Computed values

cesium nickel bromide (Cs2NiBr5) (I4mm), (100) surface, 7.5 Å film
functional: PBEsol+SOC
remark: doubtful: it includes the strain energy of another functional's geometry
surface energy: 0.1 J/m²

(001)-oriented Ge1 Si5 Ta3 surface (C2), 19.8 Å film
functional: PBEsol
surface energy: 2.6 J/m²

(010)-oriented ordered SnSi1.5Ge0.5C2 surface (Imm2), 3.4 Å film
functional: r2SCAN+SOC
remark: doubtful: it includes the strain energy of another functional's geometry
surface energy: 0.8 J/m²

Co2PtNi3Al6 (P2/m), (100) surface, 18.3 Å film
functional: AM05
remark: doubtful: it includes the strain energy of another functional's geometry
surface energy: 2.1 J/m²

MgHg2ZnS4 (R3m), (11-20) surface, 6.0 Å film
functional: SevenNet-l3i5 (machine-learned potential)
surface energy: 0.3 J/m²

aluminum selenide (Al5Se8) (F-43m), (001) surface, 5.2 Å film
functional: TM
remark: doubtful: it includes the strain energy of another functional's geometry
surface energy: 0.2 J/m²

Pd3AgCu2 (P-3m1), (10-10) surface, 9.4 Å film
functional: TM
remark: doubtful: it includes the strain energy of another functional's geometry
surface energy: 2.0 J/m²

BaMnIrAs2 (I-4m2), (100) surface, 7.9 Å film
functional: PBEsol
remark: not the ground state
surface energy: 1.0 J/m²

W5Mo (P4/mmm), (110) surface, 8.9 Å film
functional: MACE-MPA-0 (machine-learned potential)
surface energy: 3.2 J/m²

(110)-oriented ordered CoGe0.2Si0.8 surface (P4/m), 9.1 Å film
functional: r2SCAN
surface energy: 1.3 J/m²

calcium silver fluoride (Ca3Ag2F8) (P2/m), (100) surface, 13.3 Å film
functional: PBEsol
surface energy: 0.3 J/m²

(11-20)-oriented P1 Se2 Y3 surface (P-3m1), 8.0 Å film
functional: PET-OMat-S (machine-learned potential)
surface energy: 1.0 J/m²